{"compound": "Gd₂OSe₂", "space_group": "Pnma", "method": "HSE06", "computed electronic band gap [eV]": 2.50}
{"compound": "PrRhI", "space_group": "P4/nmm", "method": "HSE06", "remark": "4f levels left out", "computed electronic band gap [eV]": 0.00}